Compound  System  Functional  Remark  ν‡ (magnitude of the imaginary frequency, fixed slab) [cm⁻¹]  q_Bader(ads) at the TS [e]  Zero-point energy contribution to the forward activation barrier [eV]
reaction Ru(CH2CHCHCH2)(PhEt)* → Ru(cyclo[C(CHCH3)CHCHCHCHCH])(CH2CHCHCH2)* + H* on Ru(0001) precovered with 7.5 NH per nm²  1.59 nm² cell, PhEt: ethylbenzene  rev-vdW-DF2  the layer has a lower arrangement that the search missed  653  -0.63  -0.12